{"compound": "O4 Ti1 W1 (010) surface", "space_group": "Cmmm, orthorhombic", "system": "6.9-Å-thick slab", "method": "optB88-vdW", "D(E) averaged from about 0.2 eV below to about 0.2 eV above EF [states/eV per atom]": 0.840}